[PBEsol] SnSi2O6 (space group C222): mean separation ⟨d⟩ between tin and its 4 closest neighbors = 1.924 Å
[PBEsol] SnSiO4 (space group C2): mean separation ⟨d⟩ between tin and its 4 closest neighbors = 1.952 Å
[PBE] Mg2SnGeO4 (space group Pm): mean separation ⟨d⟩ between tin and its 4 closest neighbors = 2.190 Å, mean separation ⟨d⟩ between germanium and its 4 closest neighbors = 2.092 Å
[PBEsol] SnSi5 (space group P2/m): mean separation ⟨d⟩ between tin and its 4 closest neighbors = 2.590 Å
[PBEsol] HfSn3Ge2Si2O16 (space group C2): mean separation ⟨d⟩ between tin and its 4 closest neighbors = 2.090 Å, mean separation ⟨d⟩ between hafnium and its 4 closest neighbors = 2.113 Å
[PBEsol] GeHf2SnSi2N8 (space group Pm): mean separation ⟨d⟩ between tin and its 4 closest neighbors = 2.004 Å, mean separation ⟨d⟩ between hafnium and its 4 closest neighbors = 2.044 Å
[PBEsol] ordered Si0.5Sn0.25Ge0.25 (space group Cm): mean separation ⟨d⟩ between tin and its 4 closest neighbors = 2.585 Å, mean separation ⟨d⟩ between germanium and its 4 closest neighbors = 2.410 Å
[PBE] SnCSi10 (space group Cm): mean separation ⟨d⟩ between tin and its 4 closest neighbors = 2.471 Å, mean separation ⟨d⟩ between carbon and its 4 closest neighbors = 2.111 Å
[r2SCAN] TiSn2O6 (titanium tin oxide) (space group C2): mean separation ⟨d⟩ between tin and its 4 closest neighbors = 2.031 Å
[PBE] Ge3Sn5 (space group Cm): mean separation ⟨d⟩ between tin and its 4 closest neighbors = 2.812 Å
[PBEsol] Ba3B6SnGeO16 (space group P1): mean separation ⟨d⟩ between tin and its 4 closest neighbors = 1.958 Å
[PBE] Si5C3Sn2 (space group Cm): mean separation ⟨d⟩ between tin and its 4 closest neighbors = 2.911 Å